crystal & symmetry & system & functional & remark & result \\
\hline
clean Al(110) & - & 0.90 nm² surface cell & rev-vdW-DF2//r2SCAN+rVV10 & - & work function 4.26 eV \\
Ru(0001) slab with a NO adsorbate layer & - & surface cell area 1.02 nm² & rev-vdW-DF2 & lies above a mixture of thinner and denser layers in rev-vdW-DF2 & work function for an areal density of 5.9 adsorbates per nm² 6.42 eV; Bader net charge per adsorbed species (mean) at 5.9/nm² -0.55 e \\
clean Cu(100) surface after uptake of 11.8 I atoms/nm² & - & 1.01 nm² surface cell & rev-vdW-DF2//r2SCAN+rVV10 & a rebuilt layer, which a real surface needn't reach; r2SCAN+rVV10 missed its lab check on level shifts & work function 5.80 eV; Φ(modified) − Φ(unmodified) 1.04 eV \\
Ni$_2$Si & Pnma, No. 62 & suspended 0.64 nm diameter [001]-oriented nanowire, modeled as a periodic Ni$_{14}$Si$_7$ cell of 21 atoms & PBEsol on rescaled r2SCAN geometries & this method missed its lab check on elements' work functions & work function 4.72 eV \\
OH overlayer on Al$_3$Sc(111) with both Al and Sc exposed & - & surface cell area 1.16 nm² & rev-vdW-DF2 & - & work function for an areal density of 0.9 adsorbates per nm² 4.04 eV; Bader net charge per adsorbed species (mean) at 0.9/nm² -0.94 e; work function for an areal density of 3.4 adsorbates per nm² 3.28 eV; Bader net charge per adsorbed species (mean) at 3.4/nm² -0.93 e; work function for an areal density of 6.9 adsorbates per nm² 2.87 eV; Bader net charge per adsorbed species (mean) at 6.9/nm² -0.90 e \\
PtSi & Pnma, No. 62 & suspended 0.86 nm diameter [010]-oriented nanowire, modeled as a periodic Pt$_7$Si$_7$ cell of 14 atoms & RPBE on rescaled r2SCAN geometries & this method missed its lab check on elements' work functions; partly reconstructed from the ideal cut & work function 4.65 eV \\
OH adlayer on the Mo/Si-terminated (110) surface of tetragonal MoSi$_2$ & - & surface cell area 1.25 nm² & rev-vdW-DF2 & at best metastable in rev-vdW-DF2 & work function for an areal density of 13.6 adsorbates per nm² 5.17 eV; Bader net charge per adsorbed species (mean) at 13.6/nm² -0.70 e; work function for an areal density of 16.8 adsorbates per nm² 5.55 eV; Bader net charge per adsorbed species (mean) at 16.8/nm² -0.66 e \\
an adlayer of atomic Cl on Ni/Si-terminated NiSi(111) & - & 1.16 nm² cell & rev-vdW-DF2 & the surface itself rearranges & work function for an areal density of 11.2 adsorbates per nm² 5.68 eV; Bader net charge per adsorbed species (mean) at 11.2/nm² -0.66 e \\
clean Mo(110) surface after uptake of 21.5 H atoms/nm² & - & 0.84 nm² surface cell & RPBE//r2SCAN+rVV10 & r2SCAN+rVV10 missed its lab check on level shifts & work function 4.75 eV; Φ(modified) − Φ(unmodified) 0.37 eV \\
W & Im$\bar{3}$m, No. 229 & suspended (110)-oriented film, 2.24 nm in thickness,, 10 ML thick & DFT (r2SCAN) & this method missed its lab check on elements' work functions & work function 4.85 eV \\
CoSi$_2$ & Fm$\bar{3}$m, No. 225 & suspended (111)-oriented film, 1.84 nm in thickness,, 18 atomic layers, Si termination top and bottom, bulk-truncated d$_{12}$(Si–Co) = 0.77 Å, ordered F adatoms (8.2 nm⁻²) on the top face only & RPBE on rescaled r2SCAN geometries & this method missed its lab check on elements' work functions; partly reconstructed from the ideal cut & (Φ$_{top}$ + Φ$_{bottom}$)/2 5.81 eV \\
fully strained (unrelaxed in-plane) epitaxial W layer on Ta(110) & - & 3 ML coverage & r2SCAN+rVV10 & - & work function 4.75 eV; minimum first-layer–substrate Ta distance 2.76 Å; net Bader charge per atom of the first layer -0.25 e; absolute Hirshfeld spin moment per atom of the top layer 0.00 Bohr magnetons; top-layer d-band center, ε$_d$ − E$_F$ 0.14 eV \\
an adlayer of CN on Ir(211) & - & 1.09 nm² cell & rev-vdW-DF2 & - & work function for an areal density of 5.5 adsorbates per nm² 6.84 eV; Bader net charge per adsorbed species (mean) at 5.5/nm² -0.56 e; work function for an areal density of 6.4 adsorbates per nm² 7.29 eV; Bader net charge per adsorbed species (mean) at 6.4/nm² -0.52 e; work function for an areal density of 8.2 adsorbates per nm² 8.08 eV; Bader net charge per adsorbed species (mean) at 8.2/nm² -0.46 e \\
SiCl adlayer on Si-terminated TiSi$_2$ (C54) (111) & - & surface cell area 1.36 nm² & rev-vdW-DF2 & - & work function for an areal density of 0.7 adsorbates per nm² 4.80 eV; Bader net charge per adsorbed species (mean) at 0.7/nm² -0.38 e; work function for an areal density of 7.3 adsorbates per nm² 5.53 eV; Bader net charge per adsorbed species (mean) at 7.3/nm² -0.19 e \\
fully strained (unrelaxed in-plane) epitaxial Re layer on Pd(110) & - & 3 ML coverage & r2SCAN+rVV10 & the program warned about an electronic state; the slab's magnetism may be an artefact & work function 4.54 eV; minimum first-layer–substrate Pd distance 2.75 Å; net Bader charge per atom of the first layer 0.34 e; absolute Hirshfeld spin moment per atom of the top layer 0.01 Bohr magnetons; top-layer d-band center, ε$_d$ − E$_F$ -0.83 eV \\
pseudomorphic Cu on V(110) & - & 2 monolayers & r2SCAN+rVV10 & the slab's magnetism may be an artefact & work function 4.38 eV; minimum first-layer–substrate V distance 2.54 Å; net Bader charge per atom of the first layer -0.28 e; absolute Hirshfeld spin moment per atom of the top layer 0.00 Bohr magnetons; top-layer d-band center, ε$_d$ − E$_F$ -2.45 eV \\
Pt(111) with an adlayer of F atoms & - & surface cell area 1.29 nm² & rev-vdW-DF2 & - & work function for an areal density of 0.8 adsorbates per nm² 6.28 eV; Bader net charge per adsorbed species (mean) at 0.8/nm² -0.55 e; work function for an areal density of 2.3 adsorbates per nm² 6.89 eV; Bader net charge per adsorbed species (mean) at 2.3/nm² -0.53 e; work function for an areal density of 4.7 adsorbates per nm² 7.41 eV; Bader net charge per adsorbed species (mean) at 4.7/nm² -0.52 e \\
an adlayer of CH3C on Rh(111) & - & 1.01 nm² cell & rev-vdW-DF2 & a forced packing, past saturation & work function for an areal density of 10.9 adsorbates per nm² 3.01 eV; Bader net charge per adsorbed species (mean) at 10.9/nm² -0.24 e; work function for an areal density of 11.9 adsorbates per nm² 2.92 eV; Bader net charge per adsorbed species (mean) at 11.9/nm² -0.25 e \\
Al adatom on free-standing O-doped 1H-TaS$_2$ monolayer (one upper-face S replaced by O) & - & at its adsorption site for approach from above, sheet supercell of 48 atoms & rev-vdW-DF2 & - & E$_{vac}$ − E$_F$ on the atom's side 5.89 eV \\
layer of F adatoms on the Si-terminated (111) surface of NiSi$_2$ & - & surface cell area 1.15 nm² & rev-vdW-DF2 & - & work function for an areal density of 0.9 adsorbates per nm² 4.98 eV; Bader net charge per adsorbed species (mean) at 0.9/nm² -0.86 e; work function for an areal density of 2.6 adsorbates per nm² 5.53 eV; Bader net charge per adsorbed species (mean) at 2.6/nm² -0.86 e; work function for an areal density of 5.2 adsorbates per nm² 6.22 eV; Bader net charge per adsorbed species (mean) at 5.2/nm² -0.85 e \\
atomic C adlayer on Co/Si-terminated CoSi(100) & - & surface cell area 1.17 nm² & rev-vdW-DF2 & the surface itself rearranges; may be far too high, as forms that rebuild the surface were set aside & work function for an areal density of 10.2 adsorbates per nm² 4.64 eV; Bader net charge per adsorbed species (mean) at 10.2/nm² -1.55 e \\
TiAl & P4/mmm & free-standing 1.83 nm thick (001) film, indices of the four-atom cell, 9 atomic layers, both faces Al-terminated & RPBE on rescaled r2SCAN geometries & this method missed its lab check on elements' work functions & work function 3.96 eV \\
pseudomorphic Zn on 1L-WSe$_2$ & - & 1 ML thick & r2SCAN+rVV10 & - & work function 3.91 eV; minimum first-layer–substrate Se distance 3.39 Å; net Bader charge per atom of the first layer 0.05 e; absolute Hirshfeld spin moment per atom of the top layer 0.00 Bohr magnetons \\
NO-covered Al-terminated Al$_3$Ta(110) & - & surface cell area 1.4 nm² & rev-vdW-DF2 & at best metastable in rev-vdW-DF2 & work function for an areal density of 2.9 adsorbates per nm² 4.96 eV \\